Computed values

[LDA] Li3Mg (Fm-3m): density of states within about 0.4 eV of the Fermi level = 0.491 states/eV per atom, shear modulus (Hill average) = 7.11 GPa, Young's modulus (Hill average) = 19.16 GPa, energy of mixing from Li and Mg in the Im-3m structure = -43.56 meV/atom, Poisson's ratio (Hill average) = 0.348
[r²SCAN] Hf₄Te₇S, freestanding sheet (remark: doubtful: the cell and its end members may not have kept one structure): energy of mixing from HfS2 and HfTe2 as such sheets = 4.211 meV/atom
[GGA-PBE] monoclinic AlNbO4 (C2/m), (001) surface, 12.3 Å film: calculated smallest direct gap = 3.370 eV
[GGA-PBEsol] Li₃Al₂ (R3̄m), Al-site Fe (Fe_Al), +1% biaxial strain in the (0001) plane (cubic {111}), 1 in 14 substituted: lattice constant a = 4.486 Å, lattice constant c = 14.01 Å, mean distance from the doped site to its 14 nearest neighbours = 2.879 Å, change in volume per atom = -0.572 %
[GGA-PBE] Sc5AlN6 (C2/m): volume = 11.0 Å³/atom
[GGA-PBE] Li₂TaNbO₆ (R3), Ta-site Hf (Hf_Ta), substitution level 1/4 (remark: doubtful): substitution energy = 1.04 eV
[PBE+D3(BJ)] InAlAsSb (Pmm2): volume = 28.8 Å³/atom
[EAM (force field)] (111) Cu surface (Fm3̄m), 10.3 Å thick film: surface energy = 1.18 J/m2; vs lab value: Cu (Fm-3m): mean surface energy 1.67 J/m²
[GGA-PBEsol] KO₃Cl phase II (R3m), neutral O vacancy defect (Vac_O), 45-atom supercell, referenced to the pure elements: defect formation energy = 1.24 eV
[HSE06@PBE] Mg2OsH6 (Fm-3m), (111) surface, 3.8 Å film: calculated smallest direct gap = 5.061 eV
[RPBE] Mn₂Sb (P4/nmm) (remark: not the ground state): net moment = 1.75 μB/atom; vs lab value: saturation moment per atom 0.627 μB (0 K, absolute saturation)
[GGA-PBE] HfTiN₂ (P3m1), N-site O (O_N) (site 4 of 6), O doping level: 16.7%: density of states within about 0.4 eV of the Fermi level = 0.382 states/eV per atom